When a surface O atom (bonded to H and Si, and to Hf of the adsorbate; level with the adsorbate-free surface's top heavy atom) beside the adsorbed product of the step Hf-O-H* + Ti(OMe)4 → Hf-O-Ti(OMe)3* + MeOH (earlier: HfCl4 binds at O-H and loses Cl as HCl, then H2O replaces the grafted group's Cl with OH, releasing HCl (three times)) on OH-terminated α-cristobalite SiO₂(101) bearing 4.9 single Si–OH groups per square nanometer (adsorbed at an areal density of 0.61/nm²) is calculated with PBEsol ΔSCF on r2SCAN+rVV10 geometries (remark: its lab check passed, but had no case like this; the product may have lower forms), the BE(O 1s) relative to E_vac of the surface prior to adsorption (single-line experimental calibration) is 539.28 eV and the O 1s relative binding energy (substrate line set to zero) is 1.33 eV.